Within r²SCAN, tetragonal (P42/nmc) HfO₂ co-doped with 6.25 at.% Y and 6.25 at.% P (cation basis) (fully relaxed, single Hf₂₈Y₂P₂O₆₄ SQS) (remark: not checked against measurements; the tetragonal cell is distorted, and is tetragonal only on average) is found to have a mean optical permittivity of 4.54.
Within GGA-PBEsol, Ba-doped monoclinic Hf₀.₂₅Zr₀.₇₅O₂ (P21/c) with Ba on 3.12% of cation sites and charge-compensating vacancies on 1.56% of O sites (fully relaxed, single Zr₂₄Hf₇BaO₆₃ SQS) (remark: not checked against measurements) is found to have a mean optical permittivity of 5.21.
Within r²SCAN+rVV10, cation-codoped polar orthorhombic Hf₀.₅Zr₀.₅O₂ containing Si (6.25% of cation sites) and Ce (6.25% of cation sites) (fully relaxed, single Hf₁₄Zr₁₄Si₂Ce₂O₆₄ SQS) (remark: not checked against measurements) is found to have a mean optical permittivity of 4.92.
monoclinic (P21/c) Hf₀.₅Zr₀.₅O₂ where La occupies 3.12% of the cation sites and H occupies 1.56% of the anion sites (fully relaxed, single Zr₁₆Hf₁₅LaO₆₃H SQS) was studied in r²SCAN+rVV10 (remark: not checked against measurements), where its mean optical permittivity equals 4.75.
Within GGA-PBEsol, HfO₂ in the tetragonal P42/nmc phase with Se at an anion-site fraction of 1.56% (Hf₃₂O₆₃Se supercell, zero stress) (remark: not checked against measurements; the tetragonal cell is distorted, and is tetragonal only on average; the cell is held, and may deform if free) is found to have a mean optical permittivity of 5.13.
cation-codoped polar orthorhombic HfO₂ containing Ca (6.25% of cation sites) and Nb (12.5% of cation sites) (fully relaxed, single Hf₂₆Nb₄Ca₂O₆₄ SQS) was studied in GGA-PBEsol (remark: not checked against measurements), where its mean optical permittivity equals 5.33.
Within r²SCAN+rVV10, C-substituted t-phase Hf₀.₅Zr₀.₅O₂ (space group P42/nmc), 1.56% of anion sites C, 1.56% of O sites vacant for charge compensation (fully relaxed, single Hf₁₆Zr₁₆CO₆₂ SQS) (remark: not checked against measurements; the cell is held, and may deform if free) is found to have a mean optical permittivity of 5.05.
tetragonal P42/nmc ZrO₂ with Nd substituting 6.25% of the cation sites and charge-compensating vacancies on 1.56% of the O sites (epitaxially strained to the (111) plane of the polar phase at -2% biaxial strain, in its own lowest-energy orientation, single Zr₃₀Nd₂O₆₃ SQS) was studied in r²SCAN+rVV10 (remark: not checked against measurements; the tetragonal cell is distorted, and is tetragonal only on average), where its mean optical permittivity equals 5.04.